{"compound": "Y2InBiO7", "space_group": "Ama2", "method": "SevenNet-0 (machine-learned potential)", "remark": "doubtful: the cell and its end members may not have kept one structure", "alloy formation enthalpy from the Cmcm parent compounds Y3BiO7 and In3BiO7 [meV/atom]": -12.24}